Calculated properties

amorphous InGaZnO_x (In/Ga/Zn molar ratio 3/2/1), O atom (bonded to 3 In and 1 Ga at 1.89 to 2.37 Å), pristine, quenched model 7 by r2SCAN (remark: such values missed their lab check; a learned potential made the glass) => ¹⁷O C_Q 3.70 MHz, asymmetry parameter η of the electric field gradient tensor 0.81
SiO2 (amorphous, surface OH: 4.1 nm⁻²), band of the O-H stretch of OH bonded to Hf and Si (one mode per cell) at the reacting site before the step O-H* + O-Hf(OMe)3* → (O)2Hf(OMe)2* + MeOH (earlier: Hf(OMe)4 monomer binds at O-H and loses OMe as MeOH), slab model with a cell area of 1.5 nm² by r2SCAN+rVV10 (remark: one small patch, and a learned potential made the glass) => average length of the stretching bonds 0.964 Å, Cartesian interatomic force constant along the bond 48.5 eV/Å²
GB diffusion of Ta in fcc Rh, Σ9 (221)[1-10] symmetric tilt boundary by r2SCAN (remark: this method missed its lab check) => ΔE_sub of Ta relative to the most stable Ta state there 0.00 eV, energy difference between the substitutional Ta–vacancy pair on Rh sites and the most stable state of Ta there 1.40 eV, ΔE_int for Ta (interstitial or interstitialcy, relative to the most stable Ta state there) 1.98 eV
silicon vacancy near the interface of pseudomorphic silicon on Si0.75Ge0.25(001), depth 2.0 Å in Si (interface 1), site coordinated by 4 Si by HSE06 (remark: one site in one model; a nearby site is lower; a lower state of another sort isn't counted; this method missed its lab check) => trap energy E_T − E_v in Si0.75Ge0.25 band-edge reference, vertical transition 0 → -1 0.71 eV, relaxation energy after the vertical transition from charge 0 to -1 0.20 eV, trap energy E_T − E_v in Si0.75Ge0.25 band-edge reference, vertical transition -1 → 0 0.38 eV, relaxation energy after the vertical transition from charge -1 to 0 0.14 eV, configuration-coordinate difference ΔQ between the 0 and -1 charge states 3.2 amu^½ Å
amorphous Ga-Zn mixed oxide with a molar Ga-to-Zn ratio of 5:1, O atom (bonded to 3 Ga; 3.18 Å from the defect) at interstitial H (charge -1; as a hydroxyl; nearest metals Ga at 2.3 Å, Ga at 2.4 Å, Ga at 2.6 Å, Zn at 2.7 Å and Ga at 3.1 Å) by HSE06 on r2SCAN geometries (remark: such values missed their lab check; a learned potential made the glass; metals trap two of the electrons) => ¹⁷O C_Q 5.89 MHz
B diffusion along the W(110)/N-terminated TiN(111) coincidence interface, 14:13 coincidence cell, rotation angle 0.8°, TiN strained by 0.8% and -2.2% by r2SCAN (remark: this method missed its lab check; an idealized interface) => ΔE_sub of B relative to the most stable B state there 0.53 eV, energy of the B interstitial relative to the lowest-energy B configuration there 0.00 eV
β-Ga2O3, N_O–Mg_Ga, charge 0, on the O site with 3 Ga at 1.84 to 1.94 Å and the Ga site with 6 O at 1.94 to 2.07 Å, atom: Ga with 3 O at 1.84 to 1.88 Å and 1 N at 1.93 Å, 1.9 Å from the defect by HSE06 ΔSCF on r2SCAN geometries (remark: such values missed their lab check, which had only other elements) => Ga 2p XPS chemical shift vs. the equivalent site in the defect-free crystal 0.00 eV, Ga 2p core-level binding energy shift relative to the average over Ga sites in the perfect crystal 0.04 eV
one Ne atom on free-standing monolayer 1H-MoS2 with two neighbouring S vacancies in the upper face, at the transition state for passing through by r2SCAN+rVV10 (remark: bonds of the sheet break open; new bonds form within the sheet) => pore expansion, average in-plane shift of the nearest Mo atoms away from the guest 1.07 Å, greatest distance by which a membrane atom is displaced 1.20 Å, energy cost of deforming the sheet 5.43 eV, net spin magnetic moment μ_s 0.00 Bohr magnetons
fluorine loss from adsorbed SiFI3 (SiFI3* → SiI3* + F*) on the Ni/Si-terminated NiSi(010) slab with bulk axes b < a < c by rev-vdW-DF2 (remark: this method missed its lab check; it probably has a faster way to split; only an estimate, as no saddle converged; a reactant or product has no intact minimum) => E_a,app (from the gas-phase reactant) -1.13 eV
GaN (wurtzite), Mg content 12.5% and W content 4.17% of cation sites, no applied stress, one SQS realization with cell contents Ga40Mg6W2N48 by r2SCAN+rVV10 => effective coordination number of N 3.9, mean bond distance of N to its bonded neighbours 1.952 Å
ZnO, Na_Zn–Cu_Zn, charge -1, spin 1/2, about Cs symmetry, nucleus: O with 1 Cu at 1.86 Å, 2 Zn at 1.92 Å and 1 Na at 2.22 Å, 1.86 Å from the atom with the most spin by HSE06 => ¹⁷O HFC principal value A_ii (lowest in magnitude) -12.5 MHz, ¹⁷O principal hyperfine coupling constant (middle by magnitude) -12.7 MHz, principal component of A(¹⁷O) with the largest absolute value -66.4 MHz, core-polarization contribution to the ¹⁷O isotropic hyperfine coupling constant 14.4 MHz
corundum (Al2O3), point defect Mo_Al, charge -1, spin 1, about C3 symmetry, nucleus: Al with 6 O at 1.85 to 2.00 Å, 3.57 Å from the atom with the most spin, mean of 3 alike by PBEsol on HSE06 geometries => e²qQ/h of ²⁷Al -5.52 MHz, Voronoi atomic spin population ρ 0.004 electrons
amorphous In-Zn mixed oxide with a molar In-to-Zn ratio of 1:5, O atom (bonded to 2 In and 1 Zn; to 2 In and 2 Zn without the defect; 2.51 Å from the defect) at an O vacancy holding two H (charge +2; as one H on metal and a hydroxyl; the missing O was bonded to 2 In and 2 Zn; nearest metals Zn at 1.8 Å, In at 2.4 Å, In at 2.4 Å, Zn at 2.8 Å and Zn at 3.6 Å) by HSE06 on r2SCAN geometries (remark: such values missed their lab check; a learned potential made the glass) => ¹⁷O C_Q 5.75 MHz
cubic Y2O3 in Ia-3, vanadium (V, which isn't a vacancy) on Y's site, in its lowest form at each charge by HSE06 (remark: the supercell may bias an open shell's anisotropy; not checked against measurements) => lowest eigenvalue of the elastic dipole tensor in charge state -1, with the Fermi level at the VBM (positive for lattice expansion) -5.4 eV, intermediate principal double-force moment of the defect (elastic dipole, positive = expansive), charge -1, Fermi level at the top of the valence band -5.4 eV, largest elastic dipole eigenvalue at charge -1, Fermi energy at the valence-band maximum (positive if the lattice expands) -2.4 eV
Ga(CH3O)2(CH3) + CH3OH → Ga(CH3O)3 + CH4 (gas-phase protonolysis) by CCSD(T)//ωB97X-D3(BJ) (remark: the same calculation in ωB97M-V missed its lab check on activation energies; its basis overbinds saddles with such heavy atoms, so the barrier is probably too low) => activation enthalpy at 298 K relative to the separated reactants on the singlet surface 66.0 kJ/mol
rutile TiO2 in P42/mnm, No. 136, point defect Pt_Ti, charge -1, spin 1/2, about D2h symmetry, nucleus: Ti with 6 O at 1.88 to 1.99 Å, 3.58 Å from the atom with the most spin, mean of 4 alike by HSE06 (remark: not checked against measurements) => ⁴⁷Ti quadrupolar coupling constant -26.1 MHz, η_Q 0.47
amorphous In-Ga mixed oxide with a molar In-to-Ga ratio of 3:1, O atom (bonded to 4 In; 3.04 Å from the defect) at an O vacancy with one H 3.6 Å away (charge -1; as H on metal; the missing O was bonded to 3 In and 1 Ga; the metals nearest to the vacant site are Ga at 1.3 Å, In at 1.7 Å, In at 2.6 Å, In at 2.6 Å and In at 3.7 Å) by r2SCAN (remark: not checked against measurements; a learned potential made the glass; metals trap two of the electrons, and in HSE06 such forms are almost never as stable as charge +1; without the cell's charged background, about 0.2 eV higher per unit of positive charge; with the core hole its sign may differ) => initial-state ΔBE(O 1s) vs. the O mean in the defect-free film -0.32 eV, initial-state contribution to the O 1s binding energy shift, referenced to the same atom with no defect present -0.01 eV
one Ne atom on free-standing graphene with a four-atom hole (one C and its three neighbours) by transition-state theory on HSE06-D3(BJ) on r2SCAN+rVV10 geometries (remark: not checked against measurements; rough, by a factor of ten or more; no tunnelling) => log₁₀ of the per-pore translocation rate in s⁻¹ from gas at 25 °C and 1 bar -21.2, log₁₀ of the per-pore translocation rate in s⁻¹ from gas at 400 °C and 1 bar -6.0
IrH(CO)4 + HI → IrI(CO)4 + H2 (gas-phase protonolysis) by ωB97X-D3(BJ) => reacting Ir-H bond length in reactant 1 1.62 Å, Mayer bond order of the first reactant's reacting iridium–hydrogen bond 0.76, q(Ir) (Hirshfeld, reactant 1) -0.02 e, length of the reacting H–I bond in the second reactant 1.61 Å, Mayer bond index for the H-I bond that reacts in the second reactant 0.99
gaseous SnHBr3, name: tribromohydridotin by binary-encounter-Bethe (BEB) theory on G0W0 levels//ωB97X-D3(BJ) (remark: not checked against measurements) => electron-impact ionisation rate coefficient for Maxwellian electrons at kT = 2 eV 4.8e-16 m³/s, electron-impact ionisation rate coefficient for Maxwellian electrons at kT = 3 eV 4.2e-15 m³/s, electron-impact ionisation rate coefficient for Maxwellian electrons at kT = 5 eV 2.8e-14 m³/s, electron-impact ionisation rate coefficient for Maxwellian electrons at kT = 10 eV 1.4e-13 m³/s
4H-SiC, pair made of an interstitial hydrogen atom and vanadium on the silicon site, 4H polytype, charge -2, spin 1, on the quasi-cubic site of Si, about Cs symmetry, nucleus: Si with 4 C at 1.83 to 1.90 Å, 3.16 Å from the atom with the most spin, mean of 3 alike by r2SCAN on HSE06 geometries (remark: the isotropic part lacks core polarization) => ²⁹Si isotropic hf coupling (A_xx + A_yy + A_zz)/3 -18.4 MHz, anisotropic ²⁹Si hyperfine constant b (A∥ = a + 2b) -0.62 MHz
AlN, Si_Al–Ca_Al, charge +1, spin 1/2, about C1 symmetry, nucleus: Al with 4 N at 1.86 to 1.94 Å, 1.94 Å from the atom with the most spin by PBEsol on HSE06 geometries => e²qQ/h of ²⁷Al 7.76 MHz, Voronoi atomic spin population ρ 0.002 electrons
vacuum-separated Hf0.5Zr0.5O2 (100) slab containing 6 cation planes and constructed from the non-centrosymmetric orthorhombic structure (space group Pca2_1), polar along c, Hf and Zr alternating plane by plane, 1×2 supercell, clean, 2 In replacing Hf and 1 missing O per 51 Å² cell, dopants placed in the surface cation layer of the face that had the lower vacuum level prior to doping by PBEsol on r2SCAN+rVV10 geometries (remark: the same calculation in r2SCAN+rVV10 missed its lab check; the doped film is only metastable; the doped film is only metastable with the dopants in the middle; includes a rearrangement of a face with the dopants in the middle) => segregation energy of In from the film's middle, negative if favorable -0.635 eV per In
monolayer H-WTe2 on a polar monolayer of CuInP2S6, √3×√3 on 1×1 cells, rotated by 30°, the polar layer strained to fit, the polar layer's dipole away from H-WTe2, which lies on its side without the Cu by rev-vdW-DF2 (remark: not checked against measurements; sensitive to the choice of valence shells) => interlayer BE 19.99 meV Å⁻², interlayer distance between facing atomic planes 3.290 Å
monoclinic HfO2 in P21/c, No. 14, Li_i–Mg_Hf, charge state -1 by r2SCAN => O Bader charge (one atom, 3.0 Å from the defect center) -1.34 e, O Bader charge (one atom, 3.1 Å from the defect center) -1.39 e, Hf Bader charge (one atom, 3.1 Å from the defect center) 2.63 e, Hf Bader charge (one atom, 3.3 Å from the defect center) 2.63 e, Hf Bader charge (one atom, 3.5 Å from the defect center) 2.63 e, O Bader charge (one atom, 3.8 Å from the defect center) -1.36 e
ordered Hf0.5Zr0.5O2 in Pc, No. 7, W_Hf–Ga_Hf, polar orthorhombic phase, Hf and Zr in alternate (001) planes, charge -1, spin 1, about C1 symmetry, nucleus: Zr with 7 O at 2.08 to 2.29 Å, 3.38 Å from the atom with the most spin by PBEsol on HSE06 geometries => Voronoi atomic spin population ρ 0.012 electrons
the reaction Ti(N(CH3)2)2Cl2* → Ti(N(CH3)2)Cl2* + N(CH3)2* on Si/Ti-terminated Ti5Si3(0001) by r2SCAN+rVV10//rev-vdW-DF2 (remark: the same calculation in rev-vdW-DF2 missed its lab check; run without spin, with rev-vdW-DF2's change with spin added; the program warned about an electronic state; the barrier may be far too high, as the path may not begin at the reactant's lowest pose; it probably has a faster way to split) => E_a from the adsorbed reactant 0.67 eV, E_a,app (from the gas-phase reactant) -3.01 eV
near-interface Ga vacancy, HfO2 on (0001) GaN, depth 1.6 Å in GaN, interface 2 = N-polar (000-1) GaN meeting HfO2, 4 N nearest neighbours by HISS (remark: one site in one model; includes a wider rearrangement of the stack; not converged with the cell's size; the same calculation in HSE06 missed its lab check) => effective correlation energy U (negative for negative-U behavior), charge state +2 0.59 eV, effective correlation energy U (negative for negative-U behavior), charge state +1 0.42 eV, effective correlation energy U (negative for negative-U behavior), charge state 0 0.60 eV, effective correlation energy U (negative for negative-U behavior), charge state -1 1.22 eV, effective correlation energy U (negative for negative-U behavior), charge state -2 -2.03 eV
bare Cu(100), F atom (bonded to 2 Cu of the surface; one of 2 alike) of reacted F2 (split into 2 × F (on Cu)), coverage 0.99 per nm² by PBEsol ΔSCF on r2SCAN+rVV10 geometries (remark: its lab check passed, but had no case like this; other products may be lower) => F 1s core-level binding energy (CLBE, Fermi-level reference, aligned to one measured peak) 682.90 eV
layered hexagonal AlN co-doped with 12.5 cat% Sr and 12.5 cat% Sn, held flat, no applied stress, one SQS realization with cell contents Al36Sr6Sn6N48 by LDA (remark: not checked against measurements) => a-axis length 3.484 Å, c-axis lattice parameter 4.272 Å
gaseous CdBr2, name: cadmium dibromide by binary-encounter-Bethe (BEB) theory on G0W0 levels//ωB97X-D3(BJ) (remark: not checked against measurements) => electron-impact ionisation rate coefficient for Maxwellian electrons at kT = 2 eV 4.1e-16 m³/s, electron-impact ionisation rate coefficient for Maxwellian electrons at kT = 3 eV 3.4e-15 m³/s, electron-impact ionisation rate coefficient for Maxwellian electrons at kT = 5 eV 2.1e-14 m³/s, electron-impact ionisation rate coefficient for Maxwellian electrons at kT = 10 eV 1e-13 m³/s
(0001) surface of β-Si3N4 terminated by NH2 (6.0 nm⁻²) and NH (6.0 nm⁻²), etch step (*N)2(*NH)SiF + HF(g) → (*N)2SiF2···*NH2 (HF adding across the Si-N back bond (to *NH); biaxially strained by +2%), lateral cell size: 1.56 nm² by transition-state theory on HSE06-D3(BJ)//r2SCAN+rVV10 with a ωB97M-V cluster correction (remark: r2SCAN+rVV10 missed its lab check on barriers; a higher saddle may lie on the way) => log10 of the rate constant in s⁻¹ for passage from the adsorbed state through the TS at 25 °C -11.8, log10 of the rate constant in s⁻¹ for passage from the adsorbed state through the TS at 250 °C -1.4, log10 of the rate constant in s⁻¹ for passage from the adsorbed state through the TS at 600 °C 4.1